DFT results

Q: What does r2SCAN give for YCuGa₃ (I4mm, No. 107)?
A: The electrons per atom (filled shells, Y 4d) is 2.1, the band centre from the Fermi level (filled shells, Y 4d) is -2.52 eV, the electrons per atom (filled shells, Cu 3d) is 9.7, the band centre from the Fermi level (filled shells, Cu 3d) is -3.80 eV, the electrons per atom (filled shells, Ga 4s) is 1.1 and the band centre from the Fermi level (filled shells, Ga 4s) is -6.85 eV.

Task: estimate the r²SCAN+U result for CaAg₂CoF₆ (P2₁/c, No. 14).
Answer: site moments (Co) 2.65 μB

Task: estimate the r2SCAN result for Sr₂Au₃Sn₅ (Ibam, No. 72).
Answer: nearest neighbours (Au–Sn) 2.66 Å and nearest neighbours (Sr–Sn) 3.45 Å

Q: What does r2SCAN give for Sc₈OSe₄S₃ (R3̄m, No. 166)?
A: The permittivity at 633 nm (ε1) is -3.4 and the permittivity at 633 nm (ε2) is 10.

Task: estimate the r²SCAN+rVV10 shifted to the HSE06 gap result for C₈H₂₄O₁₂Si₈ (R3̄, No. 148).
Answer: onset of direct absorption at 1 per μm 7.96 eV, calculated onset above band gap 0.52 eV, onset of direct absorption at 10 per μm 9.18 eV, direct absorption at 589 nm 0.00 per μm and efficiency of an ideal solar cell 0.5 μm thick by direct absorption 0.0 %

Task: estimate the r2SCAN result for La₆Cu₅Al (Cmmm, No. 65).
Answer: interband ε2 (3 eV) 8.8 and interband ε2 (5 eV) 7.3

Q: What does r²SCAN+rVV10 give for CaLa2Te3 (P-3m1)?
A: The interband ε2 (3 eV) is 1.7 and the interband ε2 (5 eV) is 8.5.

Q: What does r2SCAN give for Sc₃PSe₂ (C2/m, No. 12)?
A: The absorption of a small sphere in water (400 to 700 nm) is 14 μm²/μm³ and the absorption of a small sphere in water (700 to 1350 nm) is 18 μm²/μm³.